First-principles data

Cu (111), bare, reaction RuO4 → RuO4* (between the inhibitors) at a full inhibitor layer of butylamine (bound by BuNH2 → C4H10N* + ½ H2; 6.1 per nm²), cell footprint 1.48 nm²; optB88-vdW//r²SCAN+rVV10 (remark: not checked against measurements); reaction energy from the separated reactants to the adsorbed products: -1.65 eV
the reaction CH3CH* → CH3* + CH* on N-terminated ε-TaN(10-11); optB88-vdW//rev-vdW-DF2 (remark: not checked against measurements); Δ$_{r}$E for separately adsorbed species: -0.71 eV
reaction Mo((CH3)3CN)2(N(CH3)2)2* → Mo((CH3)3CN)2(CH3NCH2)(N(CH3)2)* + H* on Mo(111); optB88-vdW//rev-vdW-DF2 (remark: this method puts whole depositions too far uphill); Δ$_{r}$E for separately adsorbed species: -0.79 eV
amorphous Si2N2O, reaction Si-O + H2O → Si-OH + H-O of one molecule with one Si-O bond, at one 1.61 Å bond picked as typical, with the attacked Si bonded to 3 O and 1 N, and the leaving O to 2 Si at an angle of 122° to the bond; rev-vdW-DF2 on r²SCAN+rVV10 geometries (remark: the same calculation in r2SCAN+rVV10 missed its lab check on reaction energies; a learned potential made the glass; other bonds change too; the attacked bond doesn't fully break); overall reaction energy from the free gas molecule and guest-free glass to the product (negative if downhill): 1.48 eV
adsorbate-free Ge(001)-(2×1) strained biaxially by −1.5% in the surface plane, reaction BH3(g) → BH2* + H* (dissociative adsorption) at the two atoms of one dimer (bare Ge and bare Ge), cell cross-section 2.48 nm² parallel to the surface; RPBE//r²SCAN+rVV10 (remark: not checked against measurements; other bonds change too); reaction energy from separated reactants to product: -0.82 eV
otherwise clean Si(001)-2×1, reaction H* + H* → H2(g) (recombinative desorption) at neighbouring atoms of two dimers in one row (Si-H and C-H), 2.36 nm² cell; rev-vdW-DF2//r²SCAN+rVV10 (remark: not checked against measurements; a state with two lone dangling bonds may have a lower, spin-polarized form); ΔE$_{rxn}$ (separated products): 1.62 eV; reaction energy to the adsorbed products, before desorption: 1.57 eV; desorption energy of the gaseous product: 0.06 eV
reaction Ti(cyclo[CCHCHCHCH])(CH3)2(Cp)* → Ti(CH3)2(Cp)* + cyclo[CCHCHCHCH]* on N/Ti-terminated TiN(100); rev-vdW-DF2 (remark: this method puts whole depositions too far uphill); Δ$_{r}$E for separately adsorbed species: 0.12 eV
splitting of chemisorbed SiF$_{2}$CH$_{3}$ into adsorbed SiFCH$_{3}$ and a fluorine adatom on Si-terminated NbSi$_{2}$(10$\bar{1}$2); optB88-vdW//rev-vdW-DF2 (remark: not checked against measurements); Δ$_{r}$E for separately adsorbed species: 0.27 eV
native copper oxide modeled as Cu$_{2}$O(100) with 5.6 bridging OH nm⁻², reaction O-H* + RuCpEt(CO)2 → O-Ru(C5H5)(CO)2* + C2H6 (RuCpEt(CO)2 = dicarbonyl(cyclopentadienyl)(ethyl)ruthenium), cell footprint 1.43 nm²; HSE06-D3(BJ)//r²SCAN+rVV10 (remark: not checked against measurements); reaction energy from the separated reactants to the adsorbed products: -0.68 eV; overall energy change of reaction from isolated reactants to isolated products: -0.59 eV; desorption energy of the gaseous by-product: 0.09 eV
amorphous Ta2O5 with 4.7 OH per nm², reaction O-H* + MoO2Cl2 → O-MoO2Cl* + HCl, 1.27 nm² cell; HSE06-D3(BJ)//r²SCAN+rVV10 (remark: not checked against measurements; one patch of a glass that a learned potential made; other bonds change too; the slab has a lower form); reaction energy from the separated reactants to the adsorbed products: -1.43 eV; overall energy change of reaction from isolated reactants to isolated products: -1.05 eV; desorption energy of the gaseous by-product: 0.38 eV
bare TiSi$_{2}$ (C54) (001), reaction aniline → NHPh* + H* (by N-H scission, with further changes of bonds), cell footprint 1.57 nm²; optB88-vdW//r²SCAN+rVV10 (remark: not checked against measurements; other bonds change too; the slab has a lower form); reaction energy from the separated reactants to the adsorbed products: -1.72 eV
reaction AlCpI* → Al(Cp)* + I* on Al/Co-terminated CoAl(110); RPBE//rev-vdW-DF2 (remark: this method puts whole depositions too far uphill); Δ$_{r}$E for separately adsorbed species: -0.81 eV
amorphous SiO2 with 4.1 OH per nm², reaction O-H* + Ru(dmpd)2 → O-Ru(dmpd)* + Hdmpd (Ru(dmpd)2 = bis(2,4-dimethylpentadienyl)ruthenium) at a full inhibitor layer of acetic acid (bound by AcOH + OH* → C2H3O2* + H2O; 3.4 per nm²), 1.45 nm² cell; r²SCAN+rVV10 (remark: not checked against measurements; one patch of a glass that a learned potential made; the slab has a lower form); reaction energy from the separated reactants to the adsorbed products: 0.43 eV; overall energy change of reaction from isolated reactants to isolated products: 0.50 eV
Si(100)-(2×1) with 0.5 ML OH and 0.5 ML H, one of each per dimer, every OH on the same side of the dimer row, reaction O-H* + O-AlCl2* → (O)2AlCl* + HCl (later ligand exchange; following O-H* + AlCl3 → O-AlCl2* + HCl; the grafted Al is bonded to one O and one OH of the surface), cell cross-section 1.18 nm² parallel to the surface; HSE06-D3(BJ)//r²SCAN+rVV10 (remark: not checked against measurements); ΔE$_{rxn}$ (separated products): 1.61 eV; reaction energy to the adsorbed products, before desorption: 1.01 eV; desorption energy of the gaseous product: 0.61 eV
C$_{2}$H$_{5}$* → C$_{2}$H$_{4}$* + H* on the Si-terminated tetragonal MoSi$_{2}$(112) surface; RPBE//rev-vdW-DF2 (remark: not checked against measurements); Δ$_{r}$E for separately adsorbed species: 0.48 eV
wurtzite CoO(0001) with 5.7 bridging OH per nm² (a model of cobalt's native oxide), reaction Hacac → acac* + H* (by O-H scission; Hacac = acetylacetone (enol)), 1.40 nm² cell; optB88-vdW//r²SCAN+rVV10 (remark: not checked against measurements; this method nearly closes the oxide's gap); reaction energy from the separated reactants to the adsorbed products: -1.72 eV